monoclinic ordered Sn0.5Ge0.5HfBr6 in C2/m, monoclinic; r2SCAN+rVV10 (remark: doubtful); hole effective mass (harmonic mean over directions): 0.480 mₑ
orthorhombic germanium diarsenide (GeAs2) in Pbam, orthorhombic; DFT (LDA); hole effective mass (harmonic mean over directions): 0.344 mₑ
rhombohedral LaZnPS in R-3m, rhombohedral; DFT (r2SCAN); hole effective mass (harmonic mean over directions): 0.578 mₑ
monoclinic La5YC3Se3 in Cm, monoclinic; HSEsol (remark: doubtful); hole effective mass (harmonic mean over directions): 0.744 mₑ
orthorhombic ordered InTe0.5S0.5 in Pmn2_1, orthorhombic; DFT (r2SCAN) (remark: doubtful: it relaxed to a cell whose proportions differ from the given one's by over 8%); hole effective mass (harmonic mean over directions): 0.724 mₑ; isotropic shear modulus μ (Hill approximation): 14.66 GPa; Hill-averaged Young's modulus: 35.56 GPa; largest normal-mode wavenumber at the simulation cell's Brillouin-zone center: 306.7 cm^-1; enthalpy of mixing ΔH_mix from the Pnnm end members InS and InTe: 22.33 meV atom⁻¹; ν_VRH: 0.213
ZrBrCl in P21/m, sheet, 1 layer; DFT (LDA); hole effective mass (harmonic mean over directions): 0.864 mₑ
K2C4N4IBr in C2/m; DFT (LDA) (remark: doubtful); hole effective mass (harmonic mean over directions): 1.762 mₑ
monoclinic La4Se3SO4 in Cm, monoclinic; vdW-DF2 (remark: doubtful); hole effective mass (harmonic mean over directions): 0.575 mₑ
orthorhombic RuSbP in Pmn2_1, orthorhombic; DFT (r2SCAN) (remark: doubtful: the gap is so narrow that the bands may be inverted); hole effective mass (harmonic mean over directions): 0.746 mₑ
rhombohedral AuCoS2 in R-3m, rhombohedral; DFT (r2SCAN); hole effective mass (harmonic mean over directions): 0.765 mₑ
Be2Mg4Te3Se2S in Cm; hybrid DFT (HSE06); hole effective mass (harmonic mean over directions): 0.470 mₑ; enthalpy of mixing ΔH_mix from the Cm end members BeMg2Te2Se and BeMg2SeS2: -5.254 meV atom⁻¹
triclinic ordered Ta0.5Nb1.5SnO6 in P1, triclinic; DFT (r2SCAN); hole effective mass (harmonic mean over directions): 1.016 mₑ; enthalpy of mixing ΔH_mix from the C2/c end members Ta2SnO6 and Nb2SnO6: 0.174 meV atom⁻¹